Computed values

* amorphous In-Ga oxide (In:Ga = 1:5), O atom (bonded to 3 Ga; 3.19 Å from the defect) at an O vacancy with two H 4.0 and 5.8 Å away (charge +2; as one H on metal and a hydroxyl; the missing O was bonded to 3 Ga; the metals nearest to the vacant site are Ga at 2.1 Å, Ga at 2.2 Å, Ga at 2.6 Å, Ga at 2.8 Å and Ga at 3.0 Å): HSE06 on r²SCAN geometries (remark: such values missed their lab check; a learned potential made the glass; includes a lasting rearrangement of the glass) C_Q(¹⁷O) 6.68 MHz
* Sc at the bcc Mo Σ3(110) twist grain boundary, A = 0.84 nm² per solute: RPBE (remark: only its sign in r2SCAN was checked against measurements) effect of solute on work of separation, per solute atom, Rice-Wang (positive = cohesion-enhancing, negative = embrittling), ground-state solute site on either fracture surface -1.13 eV
* hydroxylated monoclinic HfO₂(001) surface (7.6 bridging OH/nm²), Cl atom (in ClHf; bonded to Hf) of the adsorbed product of the step O-H* + (O)2HfCl2* → (O)3HfCl* + HCl (earlier: HfCl4 binds at O-H and loses Cl as HCl, then the grafted group loses Cl as HCl to another O-H), 0.95 nm⁻² coverage: r²SCAN on r²SCAN+rVV10 geometries (remark: the product may have lower forms) Bader charge on Cl in the ground state -0.67 e, final-state partial charge on Cl from Bader analysis, including the charge of the core hole 0.10 e, ΔN_Bader of the adsorbate (core-hole state minus ground state, overestimates charge transfer) 0.27
* Ge(100)-(2×1), with one H on each dimer atom, reaction Ge-H* + AlCl3 → Ge-AlCl2* + HCl (ligand exchange on a hydrogen-ended surface), 1.28 nm² cell: transition-state theory on HSE06-D3(BJ)//r²SCAN+rVV10 (remark: not checked against measurements; a higher saddle may lie on the way; other bonds change too; the products lie above the transition state) log10 of the gas-surface reaction rate in s⁻¹ per free site at a reactant gas pressure of 1 Torr and 200 °C -1.4, log10 of the gas-surface reaction rate in s⁻¹ per free site at a reactant gas pressure of 1 Torr and 300 °C -0.8, log10 of the gas-surface reaction rate in s⁻¹ per free site at a reactant gas pressure of 1 Torr and 400 °C -0.3, log10 k_ads→TS (k in s⁻¹) at 100 °C -4.3, log10 k_ads→TS (k in s⁻¹) at 200 °C -0.6, log10 k_ads→TS (k in s⁻¹) at 300 °C 1.8
* hafnium on the molybdenum site near the a-HfO₂/1L-MoS₂ interface, depth 3.0 Å in the MoS₂ monolayer from interface 2, 6 S neighbours: TASK (remark: one site in one model; a broken-symmetry spin state) (+1/0) charge transition level above the VBM of monolayer MoS₂ 0.11 eV, (0/-1) charge transition level above the VBM of monolayer MoS₂ 0.66 eV
* SiH₃SiH₂SiH₂ adsorbed on the Cl-precovered (8.5 nm⁻²), Co/Si-terminated CoSi(100) surface, periodic surface cell of 1.17 square nanometres: optB88-vdW//rev-vdW-DF2 (remark: the same calculation in rev-vdW-DF2 missed its lab check on clean surfaces; the surface itself rearranges; the layer rearranges into a higher form than its reference, and a lower one may exist; an adsorbate has partly split; an adsorbed state may be short-lived; the clean surface was searched harder than the layer) ΔE_ads relative to the clean surface (positive = weaker adsorption) 3.46 eV
* O₃ on Pt(111) with one fcc-hollow O per four surface Pt atoms in a (2×2) arrangement, coverage 0.94 per nm², reacted: split into O2 (on Pt) and O (on Pt), 1 O-O bond opened: vdW-DF2 (remark: not checked against measurements; other products may be lower) reactive adsorption energy E_ads vs. gas-phase adsorbate (more negative = stronger binding) -2.50 eV
* parallel bilayer of MoSi₂N₄ midway between AbBcBbA BcCaCcB and AbBcBbA CaAbAaC stacking, +4% in-plane biaxial strain, sites labeled bottom to top, uppercase for anions and lowercase for cations: LDA (remark: not checked against measurements) relative energy with respect to AbBcBbA BcCaCcB stacking 15.01 meV per unit cell, interlayer gap Δz between the interfacial atomic planes 3.074 angstrom